- AgSb2F12 [P-1], -1.6% biaxial strain in the (001) plane: HSE06+D3(BJ) calculated energy band gap 0.00 eV
- CaCu4P2 [P42/mnm]: HSE06 calculated energy band gap 0.00 eV